Calculations on tetragonal Ru$_2$Ir$_3$Si$_{10}$ in I4/mmm, no. 139 with PET-OMat-S (machine-learned potential) yield an elastic modulus C$_{44}$ of 35.41 GPa, an isotropic Poisson ratio (VRH) of 0.395, a polycrystalline P-wave velocity of 5.564 km/s, a v$_t$ (polycrystal) of 2.318 km/s and an elastic Debye temperature θ$_D$ of 312.9 K.
With PET-OMat-S (machine-learned potential), we obtain for rhombohedral CoRhAl$_4$ in R$\bar{3}$m, no. 166 an elastic modulus C$_{44}$ of 31.52 GPa, an isotropic Poisson ratio (VRH) of 0.368, a polycrystalline P-wave velocity of 5.901 km/s, a v$_t$ (polycrystal) of 2.696 km/s and an elastic Debye temperature θ$_D$ of 359.0 K.